| compound | space group | theory | result |
|---|---|---|---|
| BaLa2ZnO5 | I4/mcm, no. 140 | PBE | mass per unit volume 6.61 g cm⁻³; signed distance to the hull of all other phases (positive above) 17 meV atom⁻¹; crystal binding energy relative to isolated atoms 5.79 eV atom⁻¹ |
| LaPd2Al3 | P6/mmm, no. 191 | r²SCAN | mass per unit volume 6.44 g cm⁻³; signed distance to the hull of all other phases (positive above) -41 meV atom⁻¹; crystal binding energy relative to isolated atoms 4.70 eV atom⁻¹; DOS at the Fermi level 0.42 per eV per atom |